Computed values

1. C vacancy close to the SiO2/4H-SiC interface, SiO2 covering both polar faces of the 4H-SiC, 4H-SiC(000-1) C face against SiO2, interface 2, 0.6 Å into the 4H-SiC, 4 Si nearest neighbours: HISS (remark: one site in one model; the defect moves or rebonds away from this site; the same calculation in HSE06 missed its lab check) Fermi level above the 4H-SiC VBM at which charge states +2 and +1 have equal formation energy 1.67 eV, Fermi level above the 4H-SiC VBM at which charge states +1 and 0 have equal formation energy 2.35 eV